HSE06-D3(BJ)//r2SCAN+rVV10 gives the reaction Ru(PhEt)(Et-chd) → C16H21Ru* + H* (by C-H scission; Ru(PhEt)(Et-chd) = (1-ethyl-1,4-cyclohexadiene)(ethylbenzene)ruthenium) on amorphous WO₃, OH coverage 4.1 nm⁻² (native WOx model) (cell footprint 1.46 nm²) (remark: r2SCAN+rVV10 missed its lab check on barriers; a lower path may exist; its electronic state is in doubt; one patch of a glass that a learned potential made; the path was followed in a higher electronic state) a transition-state energy (relative to the separated reactants) of 0.17 eV.

HSE06-D3(BJ)//r2SCAN+rVV10 predicts that the reaction O-H* + Hf(OiPr)4 → O-Hf(OiPr)3* + iPrOH (Hf(OiPr)4 = tetraisopropoxohafnium) at a full inhibitor layer of bis(dimethylamino)dimethylsilane (bound by SiMe2(NMe2)2 + H* → SiC4H12N* + C2H7N; 2.1 per nm²), less one molecule per cell, on amorphous SiO2 with 4.1 OH per nm² (1.45 nm² cell) (remark: not checked against measurements; an unconfirmed saddle; one patch of a glass that a learned potential made; the reference layer relaxed to a lower form; the slab has a lower form) has a transition-state energy (relative to the separated reactants) of -1.01 eV and a shift of the transition-state energy by the inhibitor (inhibited less uninhibited surface, each at its best site) of 0.33 eV.

rev-vdW-DF2//r2SCAN+rVV10 predicts that the reaction [C4H10N]H* + Ru(EtCp)2 → [C4H10N]Ru(EtCp)* + EtCpH (Ru(EtCp)2 = bis(ethylcyclopentadienyl)ruthenium) at a full inhibitor layer of butylamine (bound by BuNH2 → C4H11N*; 1.7 per nm²) on amorphous Si₃N₄ with 4.3 NH₂ and 4.3 NH per 100 Å² of surface (cell footprint 1.16 nm²) (remark: not checked against measurements; a spectator ligand has slipped on or left its metal; an unconfirmed saddle; its edge-sharing tetrahedra may be unusually reactive; one patch of a glass that a learned potential made; other bonds change too; the slab has a lower form) has a transition-state energy (relative to the separated reactants) of 2.39 eV and an activation barrier (from the adsorbed state) of 3.36 eV.

HSE06-D3(BJ)//r2SCAN+rVV10 gives the reaction [C6H5O]* + MoO2Cl2 → Cl* + [C6H5O]MoO2Cl at a full inhibitor layer of phenol (bound by phenol + OH* → C6H5O* + H2O; 3.6 per nm²), less one molecule per cell, on amorphous Al₂O₃ with 7.2×10¹⁴ OH/cm² (cell footprint 1.11 nm²) (remark: not checked against measurements; one patch of a glass that a learned potential made; the slab has a lower form; the top may be a constrained point on the way into the layer) a transition-state energy (relative to the separated reactants) of -0.18 eV.

rev-vdW-DF2 on r2SCAN+rVV10 geometries gives the reaction Si-OH + H2O → Si-OH + H2O of one molecule with one Si-OH bond in amorphous Si₃₆O₇₅H₆ cell representing SiO₂ with one OH per six silicon atoms (at one 1.62 Å bond selected for a low transition-state energy, attacked Si coordinated by 4 O, leaving O by 1 H and 1 Si, Si–O–H angle 114°) (remark: barely checked against measurements; the glass is a bond-switching model; probably about 0.2 eV too low, to judge by coupled cluster on molecules; the highest of 2 saddles) a transition-state energy (relative to the free gas and the empty glass) of 0.61 eV and an activation barrier (from the molecule's lowest state beside the bond) of 1.42 eV.

rev-vdW-DF2//r2SCAN+rVV10 predicts that the reaction MoOCl4 → MoOCl3* + Cl* at a full inhibitor layer of butanal (bound by butanal → C4H7O* + ½ H2; 5.9 per nm²), less one molecule per cell, on bare Mo(110) (1.54 nm² cell) (remark: not checked against measurements; from a constrained structure, not a true saddle; the top may be a constrained point on the way into the layer) has a transition-state energy (relative to the separated reactants) of -0.78 eV.

r2SCAN+rVV10 gives the reaction Si-Si + H2O → Si-OH + H-Si of one molecule with one Si-Si bond in amorphous SiO_x network with stoichiometry x = 1.5 (represented by Si₄₄O₆₆) (representative site, bond length 2.31 Å, first shell of attacked Si: 1 O + 3 Si, first shell of leaving Si: 3 O + 1 Si at 105°, 111°, 116° to the bond) (remark: barely checked against measurements; the glass is a bond-switching model; other bonds change too; probably about 0.2 eV too low, to judge by coupled cluster on molecules) a transition-state energy (relative to the free gas and the empty glass) of 1.82 eV and an activation barrier (from the molecule's lowest state beside the bond) of 2.47 eV.

HSE06-D3(BJ)//r2SCAN+rVV10 predicts that the reaction HfI4 → HfI3* + I* (with one of the surface's OH pulled off it and onto the Hf in the product's settled form) on Cu2O(100) with 5.6 bridging OH per nm² (a model of copper's native oxide) (1.43 nm² cell) (remark: r2SCAN+rVV10 missed its lab check on barriers; a lower path may exist; the saddle covers only part of the step) has a transition-state energy (relative to the separated reactants) of -1.91 eV.

r2SCAN+rVV10 gives the reaction SiH2I2 → SiH2I* + I* at a full inhibitor layer of butanethiol (bound by BuSH → C4H9* + S* + ½ H2; 2.7 per nm²) on clean (110) surface of tungsten (cell footprint 1.48 nm²) (remark: not checked against measurements; the inhibitors move aside, over an unknown barrier; the top may be a constrained point on the way into the layer) a transition-state energy (relative to the separated reactants) of 0.36 eV.

rev-vdW-DF2//r2SCAN+rVV10 predicts that the reaction MoO2Cl2 → MoO2Cl* + Cl* at a full inhibitor layer of trimethoxy(propyl)silane (bound by Si(nPr)(OMe)3 → SiC6H15O3* + ½ H2; 1.8 per nm²), less one molecule per cell, on bare Pt(111) (1.67 nm² cell) (remark: not checked against measurements; an unconfirmed saddle) has a transition-state energy (relative to the separated reactants) of -1.71 eV and a shift of the transition-state energy by the inhibitor (inhibited less uninhibited surface, each at its best site) of -0.62 eV.

r2SCAN on r2SCAN+rVV10 geometries gives the reaction Si-CH3 + HCl → Si-Cl + CH4 of one molecule with one Si-CH3 bond in organosilicate glass (SiCOH) with one methyl group to each Si (modelled as Si22C22O33H66) (at one 1.84 Å bond picked as typical, with the attacked Si bonded to 3 O and 1 C, and the leaving C to 3 H and 1 Si at angles of 111°, 111° and 111° to the bond) (remark: barely checked against measurements; the glass is a bond-switching model; probably about 0.2 eV too low, to judge by coupled cluster on molecules) a transition-state energy (relative to the free gas and the empty glass) of 1.83 eV and an activation barrier (from the molecule's lowest state beside the bond) of 2.11 eV.

rev-vdW-DF2//r2SCAN+rVV10 predicts that the reaction Ru(tmm)(CO)3 → Ru(tmm)(CO)2* + CO* (Ru(tmm)(CO)3 = tricarbonyl(trimethylenemethane)ruthenium) at a full inhibitor layer of ethanethiol (bound by EtSH → C2H5S* + ½ H2; 6.3 per nm²) on clean (0001) surface of ruthenium (cell footprint 1.57 nm²) (remark: not checked against measurements; a higher saddle may lie on the way; a spectator ligand has slipped on or left its metal; an unconfirmed saddle; the inhibitors move aside, over an unknown barrier) has a transition-state energy (relative to the separated reactants) of 2.42 eV, an activation barrier (from the adsorbed state) of 2.70 eV and a shift of the transition-state energy by the inhibitor (inhibited less uninhibited surface, each at its best site) of 5.75 eV.